{"formula": "LaZnGa", "sg": "P63mc", "case": "(10-12) surface plane", "xc": "PET-MAD", "adsorption energy of whole N2 by a learned potential, which relaxed the structures [eV]": -0.85}
{"formula": "Zr2RuPtAs2", "sg": "P21/m", "case": "(001) surface plane", "xc": "PET-MAD", "adsorption energy of whole N2 by a learned potential, which relaxed the structures [eV]": -0.75}